Computed values

r2SCAN gives a La dopant on a Hf site (LaHf) in HfZrO4 [Pc] (-1 charge state, polar o-phase, Hf and Zr ordered on alternate (001) planes) (remark: such values missed their lab check, which had only other elements) an initial-state Zr 3d core-level shift (CLS) in binding energy vs. pristine bulk, mean over 2 atoms 3.5 Å from the defect centre of -0.24 eV, an initial-state Zr 3d core-level shift (CLS) in binding energy vs. pristine bulk, mean over 2 atoms 3.6 Å from the defect centre of -0.14 eV and a Zr 3d E_B(defective) − E_B(pristine) in the initial-state picture for an atom 3.7 Å from the defect centre of -0.33 eV.
r2SCAN predicts that a Pb dopant on a Zr site (PbZr) in monoclinic ZrO2 [P21/c] (net charge 0 e) (remark: such values missed their lab check, which had only other elements) has a Zr 3d E_B(defective) − E_B(pristine) in the initial-state picture for an atom 3.4 Å from the defect centre of -0.05 eV, an initial-state ΔE_B(Zr 3d), defective minus perfect crystal, for a single atom 3.5 Å from the defect centre (lower signed value of 2 site types there) of -0.08 eV, an average initial-state Zr 3d core-level shift (CLS, binding-energy scale) from pristine bulk for 4 atoms in the shell 3.5 Å from the defect center, higher in value of the shell's 2 environments of -0.01 eV and a Zr 3d E_B(defective) − E_B(pristine) in the initial-state picture for an atom 3.6 Å from the defect centre of -0.05 eV.